Computed values

## triclinic NiPt<sub>3</sub> in P-1
DFT (r2SCAN) results
shear modulus: 84 GPa
E-modulus: 225 GPa

## monoclinic GeO<sub>2</sub> in P2/m
DFT (r2SCAN) results
shear modulus: 122 GPa
E-modulus: 306 GPa
measured: GeO2 (amorphous, vitreous): shear modulus = 18.1 GPa (298 K), Young's modulus = 45 GPa (77 K)

## tetragonal TlGa<sub>3</sub>As<sub>4</sub> in I-42m
DFT (r2SCAN) results
shear modulus: 39 GPa
E-modulus: 98 GPa

## cubic AlTi<sub>3</sub>N<sub>4</sub> in Pm-3m
DFT (r2SCAN) results
shear modulus: 200 GPa
E-modulus: 487 GPa

## orthorhombic BaInI<sub>3</sub> in Pnma
DFT (r2SCAN) results
shear modulus: 8 GPa
E-modulus: 20 GPa

## tetragonal YFe<sub>4</sub>Pt<sub>2</sub> in P4<sub>2</sub>/mnm
DFT (r2SCAN) results
shear modulus: 47 GPa
E-modulus: 127 GPa

## Hf3TiC2N2 in R-3m
DFT (r2SCAN) results
shear modulus: 192 GPa
E-modulus: 461 GPa

## NbIrSi2 in Pbam
DFT (r2SCAN) results
shear modulus: 106 GPa
E-modulus: 275 GPa

## rhombohedral Cs<sub>4</sub>MgI<sub>6</sub> in R-3c
DFT (r2SCAN) results
shear modulus: 6 GPa
E-modulus: 15 GPa

## ScPS in Pnma
DFT (r2SCAN) results
shear modulus: 70 GPa
E-modulus: 171 GPa

## monoclinic In<sub>23</sub>MoSe<sub>30</sub>S<sub>6</sub> in Cm
r2SCAN+rVV10 results
shear modulus: 15 GPa
E-modulus: 40 GPa

## hexagonal Nb<sub>3</sub>W<sub>2</sub>Si<sub>3</sub>C in P6<sub>3</sub>/mcm
DFT (r2SCAN) results
shear modulus: 123 GPa
E-modulus: 316 GPa